Relaxed structures from a DFT study of Na on Ga's site at the perfect basal screw dislocation in GaN (P63mc)

They can include metastable forms and reference structures, such as a clean host or a free molecule. Learned potentials proposed many of the starting structures, and made any amorphous part.

The defect in the dipole's cell (Ga287N288Na, charge -2), relaxed in r2SCAN:
576
Lattice="16.6421 -15.5336 1.5917 16.5744 15.5336 -1.592 0 0 12.7345" pbc="T T T"
N 23.267 7.447 -0.7
Ga 10.365 8.076 -0.615
N 12.207 7.444 -0.47
Ga 21.432 8.088 -0.528
N 21.435 10.046 -0.5
Ga 12.209 10.667 -0.473
N 21.432 4.874 -0.431
Ga 12.218 5.497 -0.417
N 17.733 7.459 -0.414
Ga 15.894 8.091 -0.4
N 15.897 10.042 -0.396
Ga 17.735 10.679 -0.396
Ga 21.425 2.905 -0.297
N 15.898 4.868 -0.32
Ga 17.739 5.505 -0.337
N 17.734 12.631 -0.318
Ga 15.892 13.267 -0.287
N 12.2 2.261 -0.188
N 17.721 2.284 -0.154
Ga 15.895 2.917 -0.157
N 15.912 -0.315 0.135
Ga 17.746 0.336 0.109
N 21.46 -0.323 0.178
Ga 12.239 0.316 0.176
N 3.863 2.272 0.211
Ga 29.741 2.91 0.205
N 17.765 -2.902 0.317
Ga 15.933 -2.264 0.292
Ga 23.291 0.315 0.294
N 12.245 -2.919 0.383
Ga 21.476 -2.271 0.406
N 10.428 -0.326 0.374
N 26.03 2.241 0.381
Ga 10.413 -2.272 0.527
N 10.406 -5.499 0.647
Ga 7.608 2.901 0.564
N 7.611 4.848 0.615
Ga 26.051 5.477 0.618
Ga 23.311 -4.856 0.672
N 23.299 -2.922 0.671
Ga 6.701 -4.854 0.929
Ga 24.202 8.079 0.868
N 27.018 -5.517 0.964
N 6.69 -2.896 0.96
Ga 24.224 2.88 0.975
N 24.221 4.844 0.952
Ga 9.442 5.487 0.969
N 9.43 7.434 0.962
Ga 27.028 -2.279 1.098
N 20.498 7.46 1.077
Ga 13.13 8.087 1.131
N 13.137 10.032 1.126
Ga 20.504 10.676 1.108
N 28.869 -2.925 1.227
Ga 4.854 -2.275 1.173
N 9.39 2.244 1.242
N 13.142 4.858 1.198
Ga 20.506 5.503 1.162
N 14.971 7.453 1.192
Ga 18.66 8.091 1.169
N 18.662 10.045 1.185
Ga 14.971 10.677 1.199
N 27.083 -0.342 1.312
Ga 6.645 0.347 1.317
N 20.473 2.275 1.349
N 18.662 4.876 1.26
Ga 14.978 5.503 1.259
N 14.976 12.625 1.291
Ga 18.658 13.266 1.281
N 4.84 -0.323 1.392
Ga 13.133 2.912 1.394
Ga 18.655 2.92 1.411
N 32.539 -0.317 1.474
Ga 1.148 0.327 1.49
Ga 28.867 0.317 1.456
N 14.963 2.273 1.451
N 15.009 -13.261 1.733
N 18.685 -0.311 1.717
Ga 14.994 0.324 1.705
Ga 20.524 0.337 1.718
Ga 18.681 -12.613 1.757
N 13.168 -0.323 1.784
N 28.827 2.267 1.794
Ga 4.795 2.924 1.843
N 18.7 -10.663 1.914
Ga 15.016 -10.031 1.922
N 15.006 -2.909 1.9
Ga 13.171 -2.273 1.948
Ga 18.698 -2.26 1.897
N 13.185 -10.672 1.988
Ga 20.536 -10.021 2.001
N 15.012 -8.08 1.991
Ga 18.698 -7.435 2.008
N 18.699 -5.488 1.996
Ga 15.012 -4.857 1.989
N 20.53 -2.901 2.005
Ga 9.444 0.316 1.956
N 6.59 2.238 2.027
Ga 26.986 2.899 1.961
N 20.535 -8.077 2.098
Ga 13.17 -7.45 2.057
N 13.174 -5.499 2.07
Ga 20.543 -4.847 2.07
N 24.309 -0.32 2.109
N 9.466 -8.093 2.227
N 9.462 -2.908 2.16
N 27 4.854 2.175
Ga 6.663 5.489 2.197
Ga 24.236 -7.45 2.312
N 24.245 -5.506 2.287
Ga 9.473 -4.861 2.251
Ga 24.251 -2.25 2.265
N 7.635 -5.494 2.499
Ga 26.08 -4.859 2.538
Ga 7.64 -2.26 2.541
N 23.269 7.443 2.479
N 26.076 -2.92 2.645
N 10.384 4.847 2.6
Ga 23.275 5.478 2.553
Ga 10.361 8.086 2.569
N 23.202 2.243 2.711
N 12.203 7.447 2.714
Ga 21.432 8.085 2.653
N 21.436 10.044 2.682
Ga 12.203 10.673 2.711
N 3.921 -2.903 2.765
Ga 29.775 -2.269 2.847
N 7.687 -0.316 2.755
Ga 10.375 2.905 2.832
N 21.427 4.879 2.755
Ga 12.215 5.5 2.766
Ga 17.739 5.507 2.845
N 17.733 7.46 2.768
Ga 15.894 8.092 2.784
N 15.898 10.042 2.788
Ga 17.736 10.679 2.787
Ga 26.046 0.308 2.892
Ga 21.411 2.918 2.904
N 15.899 4.867 2.863
N 17.736 12.63 2.865
Ga 15.895 13.267 2.897
N 29.794 -0.323 3.034
Ga 3.903 0.337 3.033
N 12.199 2.261 2.995
N 17.719 2.279 3.026
Ga 15.892 2.916 3.026
N 2.082 -0.317 3.053
Ga 31.61 0.323 3.089
N 17.761 -13.26 3.327
Ga 15.926 -12.619 3.339
N 15.923 -0.315 3.31
Ga 17.76 0.331 3.281
N 21.435 -0.315 3.373
Ga 12.235 0.316 3.358
N 3.863 2.272 3.395
Ga 29.744 2.909 3.394
N 15.942 -10.668 3.501
Ga 17.776 -10.024 3.511
N 17.766 -2.901 3.497
Ga 15.932 -2.265 3.474
Ga 23.25 0.347 3.516
N 26.009 2.254 3.547
N 21.464 -10.662 3.594
Ga 12.252 -10.038 3.603
N 17.774 -8.076 3.593
Ga 15.935 -7.441 3.583
N 15.936 -5.492 3.582
Ga 17.777 -4.848 3.578
N 12.243 -2.919 3.566
Ga 21.464 -2.262 3.598
N 10.425 -0.326 3.556
N 12.244 -8.083 3.657
Ga 21.466 -7.438 3.705
N 21.469 -5.492 3.681
Ga 12.245 -4.868 3.667
Ga 10.413 -2.271 3.71
Ga 7.609 2.902 3.748
Ga 10.399 -7.456 3.804
N 10.406 -5.5 3.829
N 23.293 -2.899 3.837
N 7.612 4.849 3.799
Ga 26.052 5.485 3.804
N 23.301 -8.096 3.881
Ga 23.309 -4.841 3.853
Ga 24.203 8.086 4.049
N 27.01 -5.503 4.146
Ga 6.7 -4.852 4.112
N 6.69 -2.894 4.143
N 24.221 4.863 4.132
N 9.429 7.439 4.145
Ga 24.209 2.902 4.186
Ga 9.441 5.491 4.152
Ga 27.009 -2.258 4.285
Ga 20.5 5.509 4.349
N 20.496 7.465 4.259
Ga 13.129 8.09 4.314
N 13.135 10.035 4.306
Ga 20.503 10.678 4.29
N 28.852 -2.917 4.41
Ga 4.854 -2.273 4.356
N 9.391 2.244 4.427
N 13.14 4.86 4.381
N 18.657 4.877 4.442
Ga 14.977 5.504 4.441
N 14.969 7.455 4.375
Ga 18.658 8.093 4.352
N 18.662 10.046 4.368
Ga 14.97 10.678 4.382
N 27.021 -0.323 4.482
Ga 6.645 0.348 4.5
N 20.461 2.28 4.535
N 14.976 12.626 4.472
Ga 18.659 13.267 4.464
N 4.84 -0.321 4.575
Ga 28.829 0.315 4.64
N 14.959 2.272 4.631
Ga 13.131 2.913 4.576
Ga 18.645 2.921 4.597
N 32.549 -0.318 4.655
Ga 1.154 0.328 4.672
N 15.01 -13.261 4.919
Ga 18.681 -12.613 4.94
N 18.673 -0.311 4.897
Ga 14.992 0.323 4.881
Ga 20.51 0.342 4.922
N 13.166 -0.324 4.962
N 28.817 2.267 4.975
Ga 4.795 2.925 5.027
N 18.7 -10.664 5.097
Ga 15.017 -10.031 5.106
N 15.005 -2.909 5.08
Ga 13.171 -2.272 5.13
Ga 18.692 -2.26 5.083
Ga 9.444 0.316 5.141
Ga 26.975 2.891 5.146
N 13.186 -10.672 5.171
Ga 20.536 -10.021 5.184
N 15.012 -8.08 5.174
Ga 13.17 -7.449 5.241
Ga 18.698 -7.436 5.192
N 18.698 -5.49 5.179
Ga 15.012 -4.857 5.172
N 20.522 -2.901 5.185
N 24.249 -0.295 5.218
N 6.59 2.238 5.211
N 20.534 -8.078 5.28
N 13.173 -5.498 5.253
Ga 20.541 -4.846 5.256
N 9.463 -2.905 5.343
N 9.467 -8.086 5.41
Ga 9.474 -4.858 5.433
Ga 24.229 -2.227 5.449
N 27.001 4.853 5.355
Ga 6.664 5.491 5.381
Ga 24.234 -7.443 5.496
N 24.24 -5.496 5.467
N 7.636 -5.489 5.68
Ga 26.073 -4.843 5.723
Ga 7.64 -2.26 5.725
Ga 23.269 5.508 5.728
N 23.264 7.467 5.656
N 26.061 -2.902 5.83
N 10.385 4.847 5.783
Ga 10.36 8.091 5.751
Ga 21.428 8.096 5.836
N 3.922 -2.901 5.947
N 7.687 -0.315 5.939
N 23.202 2.266 5.87
N 21.425 4.89 5.937
N 12.202 7.449 5.898
N 21.433 10.051 5.865
Ga 12.203 10.676 5.894
Ga 29.773 -2.266 6.028
Ga 10.376 2.906 6.016
N 15.894 4.868 6.045
Ga 12.215 5.501 5.95
Ga 17.734 5.508 6.029
N 17.731 7.462 5.95
Ga 15.893 8.092 5.967
N 15.898 10.042 5.97
Ga 17.735 10.681 5.969
N 17.736 12.632 6.047
Ga 25.987 0.293 6.131
Ga 21.408 2.925 6.088
Ga 15.895 13.268 6.078
N 2.084 -0.316 6.237
N 29.802 -0.32 6.197
Ga 3.905 0.337 6.218
N 12.2 2.261 6.179
N 17.707 2.28 6.205
Ga 15.885 2.917 6.209
Ga 31.614 0.325 6.263
N 17.763 -13.259 6.511
Ga 15.929 -12.617 6.523
N 15.903 -0.317 6.485
Ga 12.239 0.316 6.542
Ga 17.736 0.331 6.456
N 21.428 -0.31 6.551
N 3.864 2.272 6.579
Ga 29.742 2.913 6.574
N 15.942 -10.667 6.685
Ga 17.776 -10.025 6.695
N 17.76 -2.906 6.678
Ga 15.93 -2.265 6.656
N 10.428 -0.326 6.741
Ga 23.25 0.37 6.729
N 25.998 2.262 6.727
N 21.464 -10.66 6.778
Ga 12.251 -10.037 6.784
N 12.244 -8.081 6.839
N 17.774 -8.078 6.776
Ga 15.934 -7.441 6.766
N 15.933 -5.493 6.766
Ga 17.775 -4.85 6.762
N 12.246 -2.917 6.751
Ga 21.454 -2.256 6.785
Ga 21.467 -7.442 6.886
N 21.47 -5.503 6.858
Ga 12.247 -4.865 6.851
Ga 10.414 -2.271 6.894
Ga 7.609 2.901 6.932
Ga 10.403 -7.447 6.986
N 10.407 -5.492 7.011
Ga 23.304 -4.832 7.035
N 23.277 -2.897 7.012
N 7.612 4.848 6.982
Ga 26.06 5.505 6.98
N 23.303 -8.095 7.064
Ga 24.201 8.077 7.238
N 27.008 -5.497 7.325
Ga 6.702 -4.853 7.297
N 6.691 -2.894 7.327
Ga 24.198 2.969 7.338
N 24.235 4.927 7.287
Ga 9.441 5.491 7.333
N 9.427 7.438 7.325
N 20.493 7.475 7.439
Ga 4.854 -2.275 7.54
Ga 27.012 -2.244 7.47
Ga 20.492 5.52 7.529
Ga 13.131 8.089 7.496
Ga 18.657 8.096 7.536
N 13.137 10.034 7.487
Ga 20.503 10.676 7.476
N 28.855 -2.918 7.591
N 27.096 -0.315 7.646
N 9.391 2.244 7.61
N 13.141 4.858 7.564
N 18.651 4.878 7.622
Ga 14.978 5.503 7.627
N 14.971 7.454 7.559
N 18.66 10.049 7.552
Ga 14.971 10.678 7.564
Ga 18.658 13.266 7.648
Ga 6.646 0.347 7.685
N 20.445 2.275 7.703
N 14.98 12.625 7.654
N 4.84 -0.322 7.76
N 32.548 -0.316 7.836
Ga 28.87 0.325 7.815
N 14.962 2.272 7.819
Ga 13.133 2.911 7.761
Ga 18.642 2.919 7.776
Ga 1.154 0.329 7.855
N 15.009 -13.259 8.1
Ga 18.682 -12.612 8.124
N 13.169 -0.323 8.149
N 18.625 -0.315 8.055
Ga 14.998 0.322 8.069
Ga 20.481 0.323 8.107
N 24.418 -0.314 8.199
N 28.822 2.275 8.158
Ga 4.796 2.925 8.21
N 18.701 -10.663 8.281
Ga 15.016 -10.03 8.29
N 15.007 -2.909 8.267
N 20.511 -2.936 8.349
Ga 13.173 -2.272 8.316
Ga 18.697 -2.256 8.262
Ga 9.446 0.315 8.325
Ga 26.972 2.895 8.319
N 13.185 -10.669 8.354
Ga 20.537 -10.019 8.369
N 15.013 -8.079 8.359
Ga 13.17 -7.449 8.425
Ga 18.696 -7.44 8.376
N 13.173 -5.498 8.438
N 18.692 -5.498 8.363
Ga 15.013 -4.857 8.356
Ga 20.537 -4.859 8.431
N 6.59 2.238 8.395
N 20.536 -8.076 8.466
N 9.463 -2.907 8.527
N 26.995 4.854 8.538
N 9.475 -8.07 8.592
N 24.239 -5.49 8.649
Ga 9.473 -4.861 8.619
Ga 24.229 -2.171 8.608
Ga 6.664 5.491 8.563
Ga 24.233 -7.436 8.679
N 23.266 7.445 8.848
N 7.635 -5.492 8.867
Ga 26.072 -4.835 8.904
Ga 7.641 -2.261 8.909
N 23.227 2.465 8.928
Ga 23.268 5.463 8.917
Ga 10.364 8.082 8.929
N 26.067 -2.898 9.014
N 10.385 4.847 8.966
Ga 21.432 8.082 9.022
N 21.434 10.044 9.05
N 3.922 -2.902 9.132
N 7.688 -0.316 9.124
N 21.403 4.914 9.118
Ga 12.217 5.498 9.133
N 12.205 7.445 9.08
N 17.733 7.461 9.136
Ga 12.207 10.674 9.074
Ga 29.778 -2.266 9.206
Ga 26.001 0.311 9.222
Ga 10.376 2.906 9.199
Ga 21.429 2.933 9.224
N 15.898 4.866 9.23
Ga 17.739 5.507 9.214
Ga 15.895 8.092 9.151
N 15.897 10.042 9.154
Ga 17.735 10.681 9.154
N 17.736 12.632 9.232
Ga 15.894 13.267 9.263
N 2.082 -0.316 9.421
N 29.814 -0.32 9.384
Ga 3.904 0.337 9.401
Ga 31.621 0.326 9.449
N 12.2 2.261 9.363
N 17.718 2.276 9.397
Ga 15.894 2.914 9.396
Ga 17.756 0.322 9.649
N 17.763 -13.258 9.694
Ga 15.928 -12.617 9.706
N 21.221 -0.394 9.69
N 15.914 -0.316 9.679
Ga 12.24 0.316 9.727
Ga 15.935 -2.264 9.842
N 3.863 2.272 9.762
Ga 29.742 2.914 9.758
N 15.942 -10.667 9.868
Ga 17.775 -10.025 9.879
Ga 17.778 -4.847 9.945
N 12.246 -2.917 9.935
N 17.768 -2.901 9.867
Ga 21.437 -2.241 9.947
N 10.428 -0.327 9.925
N 26.011 2.247 9.914
N 21.465 -10.661 9.962
Ga 12.249 -10.039 9.97
N 12.245 -8.083 10.025
N 17.773 -8.079 9.961
Ga 15.935 -7.44 9.951
N 15.936 -5.491 9.951
N 21.474 -5.489 10.046
Ga 12.247 -4.866 10.035
Na 23.252 0.384 10.034
Ga 21.47 -7.433 10.072
Ga 10.414 -2.272 10.078
Ga 7.609 2.901 10.115
N 23.303 -8.095 10.246
Ga 10.403 -7.448 10.173
N 10.408 -5.493 10.199
Ga 23.31 -4.806 10.212
N 23.3 -2.857 10.206
N 7.612 4.848 10.165
Ga 26.051 5.487 10.171
Ga 24.2 8.074 10.417
N 27.017 -5.51 10.498
Ga 6.7 -4.855 10.481
N 6.69 -2.896 10.511
Ga 24.203 2.901 10.463
N 24.228 4.876 10.51
Ga 9.441 5.49 10.517
N 9.43 7.438 10.509
Ga 27.02 -2.258 10.641
N 20.495 7.469 10.633
Ga 4.854 -2.275 10.724
N 13.143 4.857 10.748
Ga 20.499 5.511 10.716
N 14.972 7.453 10.742
Ga 13.131 8.086 10.679
Ga 18.659 8.094 10.721
N 13.136 10.032 10.672
N 18.66 10.047 10.737
Ga 14.971 10.677 10.749
Ga 20.503 10.674 10.659
N 28.866 -2.919 10.771
N 27.066 -0.322 10.798
N 9.391 2.244 10.793
N 18.657 4.876 10.812
Ga 14.979 5.502 10.809
N 14.978 12.625 10.839
Ga 18.657 13.265 10.832
N 4.84 -0.323 10.944
Ga 6.645 0.347 10.868
N 20.481 2.284 10.886
Ga 13.135 2.911 10.945
N 32.547 -0.317 11.024
Ga 1.153 0.328 11.041
Ga 28.855 0.32 10.982
N 14.964 2.272 11.004
Ga 18.662 2.918 10.959
Ga 20.499 0.327 11.238
N 15.01 -13.258 11.285
Ga 18.682 -12.612 11.308
N 13.171 -0.323 11.334
N 18.643 -0.307 11.29
Ga 14.999 0.322 11.255
N 28.82 2.268 11.34
Ga 4.795 2.925 11.394
N 13.185 -10.669 11.539
N 18.701 -10.663 11.465
Ga 15.016 -10.03 11.474
N 15.013 -8.079 11.543
N 18.697 -5.493 11.546
Ga 15.013 -4.857 11.54
N 15.008 -2.908 11.451
Ga 13.173 -2.272 11.5
Ga 18.701 -2.252 11.45
Ga 9.445 0.315 11.508
Ga 26.969 2.885 11.507
Ga 20.536 -10.02 11.551
N 20.536 -8.076 11.647
Ga 13.17 -7.45 11.61
Ga 18.698 -7.436 11.559
N 13.174 -5.499 11.622
Ga 20.542 -4.849 11.621
N 20.525 -2.915 11.564
N 6.59 2.238 11.578
N 9.463 -2.907 11.711
N 26.997 4.846 11.725
Ga 6.664 5.49 11.746
N 9.47 -8.085 11.777
N 24.245 -5.494 11.828
Ga 9.472 -4.861 11.803
Ga 24.291 -2.276 11.847
N 24.483 -0.415 11.827
Ga 24.234 -7.441 11.857
N 7.635 -5.495 12.05
Ga 26.094 -4.874 12.086
Ga 7.64 -2.261 12.092
N 10.385 4.847 12.15
Ga 23.277 5.481 12.105
N 26.119 -2.954 12.198
N 23.216 2.217 12.233
N 3.921 -2.903 12.316
N 7.687 -0.316 12.307
Ga 29.776 -2.269 12.391
Ga 10.376 2.905 12.382
Ga 26.112 0.271 12.466
N 2.081 -0.317 12.607
N 29.793 -0.321 12.568
Ga 3.903 0.337 12.585
Ga 31.61 0.323 12.632
N 17.763 -13.259 12.878
Ga 15.928 -12.617 12.89
N 15.942 -10.667 13.052
N 21.464 -10.66 13.145
Ga 17.776 -10.024 13.063
N 17.775 -8.077 13.145
Ga 15.935 -7.441 13.134
N 15.936 -5.492 13.134
Ga 17.778 -4.848 13.128
Ga 12.249 -10.041 13.154
N 12.243 -8.085 13.208
N 21.469 -5.5 13.233
Ga 12.246 -4.867 13.218
Ga 21.466 -7.442 13.255
N 23.304 -8.095 13.429
Ga 10.399 -7.455 13.356
